Simulation summary

compound	symmetry	system	method	remark	result	lab value
Mg7ZnO8	P2/m, No. 10	Cl_O defect (site 4 of 4), 12.5% Cl-doped	r2SCAN meta-GGA	-	a 5.344 Å; unit cell dimension b 3.009 Å; unit-cell edge length c 11.13 Å; average distance from the dopant site to its 6 nearest neighbors 2.680 Å; change in average atomic volume 19.20 %	-
NbCoTe2	-	Mg substituting for Co in a sheet, 1 in 8	DFT (PBEsol)	doubtful	work function Φ 4.5 eV	-
α-WO3	P4/ncc, No. 130	(100) facet, slab thickness = 7.9 Å	vdW-DF-cx	-	conduction band minimum below the vacuum level 6.2 eV	WO3 (P21/c): electron affinity 6.4 eV
FeNbO2Se2	P2/m, No. 10	2D sheet, 2-layer stack	DFT-LDA	-	work function Φ 5.5 eV	-